DFT results

Li2YO6I (R-3, rhombohedral), (11-20) surface, d_slab = 7.7 Å / DFT-HSE06 / calculated Eg (direct) 2.689 eV